Within r2SCAN, ZrTiAu (I4mm) (in the unit cell of ZrTiPd) is found to have a mean distance to the nearest neighbour of 2.779 Å and a mean distance from the Au site to its 13 nearest neighbours of 2.991 Å. Within HSE06, Na₂ZnSnCl₆ (R3) is found to have a calculated smallest direct gap of 4.081 eV and a hole mass (harmonic mean over directions) of 1.754 m_e.